1. CaMgAuIn(110) slab in C2/m, #12, 4.1 Å film: DFT-PBEsol computed band gap 0.00 eV
2. Ti4NiAl7 in Immm: DFT-HSE06 computed band gap 0.00 eV
3. Rh3Al in I4/mmm, (100) surface, 3.8 Å film: DFT-r2SCAN vacuum work function 4.89 eV
4. KAuBr3 in C2/m, (100) surface, 16.2 Å film: DFT-HSE06 computed minimum direct band gap 1.156 eV
5. LiAlS2 in I-42d: DFT-PBEsol atomic volume 19.7 Å³ per atom
6. In2O3 in C2/m: DFT-r2SCAN shortest interatomic distance d_min 2.063 angstrom
7. Ag3VSe4 in P-43m, #215, neutral interstitial silver, 32-atom cell: DFT-r2SCAN maximum host-atom displacement 0.179 angstrom
8. Ag2AuGaF6 in C2/m, #12: DFT-r2SCAN E_form -1.79 eV per atom
9. Ba3FeTa2O9 in P-3m1: DFT-r2SCAN E_form -3.06 eV per atom
10. ScAgGe in P-6m2, (11-20) surface, 10.8 Å film: vdW-DF-cx (remark: doubtful: it includes the strain energy of another functional's geometry) specific surface energy 1.55 J/m2
11. W5Ag2(110) slab in C2/m, #12, 13.1 Å film: DFT-PBEsol density of states N(E) averaged over approximately EF ± 0.2 eV 0.643 states/eV per atom
12. Mg5ZnGa6(001) slab in Immm, #71, 6.3 Å film: DFT-HSE06 computed band gap 0.00 eV
13. Cs2Cu2Cd2SeS3 in Cm: DFT-r2SCAN E_form -0.88 eV per atom
14. CoAl3 in Cmcm, neutral B interstitial, 24-atom cell, Al-rich: DFT-PBEsol formation energy 2.11 eV
15. Ba2WO3F4 in Cc, #9, phosphorus dopant on an oxygen site (site 2 of 3), 1 in 12: r2SCANh computed width of the largest electronic gap close to EF 1.588 eV, computed ε(lowest unoccupied) − ε(highest occupied) 1.588 eV, net spin magnetization integrated over the cell 1 μ_B, largest atomic spin magnetic moment 0.471 μ_B
16. SnSi3 in Pmmn, (100) surface, 12.1 Å film, hydrogen-capped: DFT-HSE06 electron affinity 3.37 eV
17. TiTa2NbC4 in P4/mmm, #123, neutral niobium antisite on the titanium site, 32-atom cell: DFT-r2SCAN density of states N(E) averaged over approximately EF ± 0.4 eV 0.312 states/eV per atom
18. YAlGe in I4/mmm, #139, neutral vacancy on the yttrium sublattice, 30-atom cell, from the pure elements: DFT-PBEsol (remark: doubtful) formation energy 3.04 eV
19. Cd4Hg2S3Te3 in P1, #1, neutral tellurium antisite on the cadmium site (site 2 of 4), 24-atom cell: BLYP computed ε(lowest unoccupied) − ε(highest occupied) 0.000 eV
20. ordered Mg0.25Cd0.25Zn0.5O(100) slab in I-4m2, #119, 6.6 Å film: MACE-MPA-0 (machine-learned potential) specific surface energy 0.51 J/m2
21. ruthenium diboride in Pmmn, #59, antimony dopant on a ruthenium site, 12.5% Sb: DFT-PBEsol density of states N(E) averaged over approximately EF ± 0.4 eV 0.327 states/eV per atom
22. Y3IrAl3SnGe in P3, neutral Al vacancy, 27-atom cell, from the pure elements: PET-MAD-S 1.6 (machine-learned potential) formation energy 1.83 eV
23. MgZrAg, slab model of the (110) surface, about 12 Å thick (on the ordered crystal's own axes), with Zn for the outermost Ag: DFT-PBEsol computed band gap 0.00 eV
24. Ca2AlGaO5 in P1, #1: DFT-r2SCAN E_form -3.00 eV per atom